Calculated properties

Experiment gives unstrained WS2 (layer-type, P63/mmc) a band gap of 1.35 eV. According to B3PW91, hexagonal WS$_{2}$ (tungsten(IV) sulfide) in P6$_{3}$/mmc (-2.4% uniaxial strain along [11-20]) has a calculated energy band gap of 1.87 eV.